First-principles data

monoclinic hafnium dioxide (space group P2<sub>1</sub>/c), point defect Si<sub>Hf</sub>, net charge -2 e / DFT-r2SCAN / Si–O distance (4th nearest O atom) 2.73 Å / spring constant along the line from silicon to the 4th closest oxygen atom 0.6 eV/Å² / Si–O distance (5th nearest O atom) 2.73 Å / spring constant along the line from silicon to the 5th closest oxygen atom 0.4 eV/Å² / Si–O distance (6th nearest O atom) 2.75 Å / spring constant along the line from silicon to the 6th closest oxygen atom 0.3 eV/Å²
IGZO (ZnInGaO<sub>4</sub>) (space group R3m), point defect Si<sub>Zn</sub>, ordered structure, +2 charge state / DFT-r2SCAN / shortest Si–O distance around Si (×3) 1.67 Å / Si–O bond-stretching force constant (3 nearest O neighbours) 18.2 eV/Å² / Si–O distance (4th nearest O atom) 1.67 Å / spring constant along the line from silicon to the 4th closest oxygen atom 16.9 eV/Å² / Si–O distance (5th nearest O atom) 2.67 Å / spring constant along the line from silicon to the 5th closest oxygen atom -2.0 eV/Å²
monoclinic gallia, point defect Si<sub>Ga</sub>, fourfold-coordinated (tetrahedral) Ga site, net charge +1 / DFT-r2SCAN / shortest Si–O distance around Si (×3) 1.65 Å / Si–O bond-stretching force constant (3 nearest O neighbours) 19.9 eV/Å² / Si–O distance (4th nearest O atom) 1.66 Å / spring constant along the line from silicon to the 4th closest oxygen atom 18.0 eV/Å²
α-aluminium oxide, point defect Si<sub>Al</sub>, net charge +1 e / DFT-PBEsol / shortest Si–O distance around Si (×3) 1.77 Å / Si–O bond-stretching force constant (3 nearest O neighbours) 6.9 eV/Å² / interatomic distance r between Si and its 4th–6th closest O atoms 1.88 Å / bond-stretching force constant k between Si and its 4th through 6th closest O atoms 1.5 eV/Å²